{"formula": "SrRuOsO6 (strontium ruthenium osmium oxide)", "sg": "P312, no. 149", "xc": "SevenNet-l3i5 (machine-learned potential)", "elastic constant C44 [GPa]": 28.37, "Poisson's ratio (Hill average)": 0.344, "longitudinal speed of sound in a polycrystal [km/s]": 4.509, "transverse speed of sound in a polycrystal [km/s]": 2.201, "elastic Debye temperature [K]": 303.9}
{"formula": "HfCa6Se2S6", "sg": "Fm-3m, no. 225", "xc": "hybrid DFT (HSE06)", "calculated band gap [eV]": 3.27}
{"formula": "LiBa3Ta2O9", "sg": "P-3m1", "case": "neutral O vacancy (next to 1 Li and 1 Ta), 30-atom cell, from the pure elements", "xc": "DFT-PBEsol", "formation energy [eV]": -0.14}
{"formula": "Heusler AlCo2Ta", "case": "Fe on the Al site, site fraction 1/8", "xc": "PBEsol+DMFT", "largest lasting moment of a d shell in the paramagnet [μB]": 2.479, "largest instantaneous moment of a d shell [μB]": 2.708}
{"formula": "SrCaCr2O8", "sg": "C2/m", "xc": "DFT-PBEsol", "mean electron effective mass [m_e]": 2.38}
{"formula": "NiAs-type titanium monoselenide", "case": "vanadium on the Ti site, site fraction 1/18", "xc": "DFT (r2SCAN)", "density of states within about 0.4 eV of the Fermi level [states/eV per atom]": 0.692}
{"formula": "Ni2Sr2As2N(010) surface", "sg": "C2/m, no. 12", "case": "t_film = 4.0 Å", "xc": "HSEsol", "density of states within about 0.2 eV of the Fermi level [states/eV per atom]": 0.301}
{"formula": "PtCu2 intermetallic", "sg": "P-3m1, no. 164", "case": "(10-10) face, t_film = 4.6 Å", "xc": "TM", "work function [eV]": 5.16}
{"formula": "Sr3In2As4 (strontium indium arsenide)", "sg": "C2/m, no. 12", "xc": "hybrid DFT (HSE06)", "calculated band gap [eV]": 0.78}
{"formula": "Ta3V2CN4", "sg": "P-6m2", "xc": "PBEsol+DMFT", "largest lasting moment of a d shell in the paramagnet [μB]": 0.201, "largest instantaneous moment of a d shell [μB]": 1.731}
{"formula": "cadmium cyanamide (CdCN2)", "sg": "R-3m, no. 166", "case": "Sn on the Cd site, site fraction 1/8", "xc": "r2SCAN+D3(BJ)", "substitution energy [eV]": 1.20}
{"formula": "MoNbAs3 (molybdenum niobium arsenide)", "sg": "C2/m, no. 12", "xc": "hybrid DFT (HSE06)", "calculated band gap [eV]": 0.00}
{"formula": "Ti2TaGe (titanium tantalum germanide)", "sg": "P4/mmm, no. 123", "case": "(110) face, t_film = 9.4 Å", "xc": "DFT (r2SCAN)", "surface energy [J/m2]": 1.91}
{"formula": "Sn7ZnO8 (tin zinc oxide)", "sg": "Amm2, no. 38", "case": "neutral Sn vacancy (site 1 of 5), 32-site supercell, all Δμ = 0 relative to the elemental phases", "xc": "PET-OMat-S+D3(BJ) (machine-learned potential)", "formation energy [eV]": 2.80}
{"formula": "MgLaRhSi2 (magnesium lanthanum rhodium silicide)", "sg": "I-4m2, no. 119", "xc": "EV93", "density of states within about 0.4 eV of the Fermi level [states/eV per atom]": 0.489}
{"formula": "LiYF4", "sg": "I41/a", "case": "Hf substituting for Y, 1 in 4", "xc": "DFT (r2SCAN)", "net spin moment of the cell [μB]": 1, "largest spin moment on one atom [μB]": 0.487}